{"formula": "wurtzite GaN", "sg": "P63mc", "case": "Si on Ga's site next to interstitial N, charge +1, spin 1/2, about Cs symmetry, nucleus: Ga with 4 N at 1.90 to 1.92 Å, 1.9 Å from the atom with the most spin, mean of 2 alike", "xc": "DD-PBE0 on HSE06 geometries", "remark": "the isotropic part lacks core polarization", "isotropic ⁶⁹Ga hyperfine coupling a [MHz]": -76.1, "axial ⁶⁹Ga hyperfine coupling b (A∥ = a + 2b) [MHz]": -1.67}
{"formula": "β-Ga2O3", "sg": "C2/m", "case": "Mo substitutional on Ga, charge +1, spin 1, on the Ga site with 6 O at a mean 2.00 Å, about C1 symmetry, nucleus: Ga with 4 O at 1.83 to 1.85 Å, 3.38 Å from the atom with the most spin", "xc": "PBEsol on HSE06 geometries", "remark": "the isotropic part lacks core polarization", "isotropic ⁶⁹Ga hyperfine coupling a [MHz]": 43.6, "axial ⁶⁹Ga hyperfine coupling b (A∥ = a + 2b) [MHz]": 1.67}